Computed values

Calculations on SiMe3Cl adsorbed on amorphous SiO2 with 4.1 OH per nm² (coverage 0.69 per nm², intact) with rev-vdW-DF2//r2SCAN+rVV10 (remark: the same calculation in r2SCAN+rVV10 missed its lab check; one small patch, and a learned potential made the glass; the surface is metastable, as it has a lower form) yield an adsorbate binding energy Eb (more negative = stronger binding) of -0.82 eV.